First-principles data

CaVN2 in R-3m, #166 by r²SCAN => density 4.55 g/cm³, energy above competing phases 201 meV/atom, cohesive energy 5.28 eV/atom, states at Fermi level 0.19 per eV per atom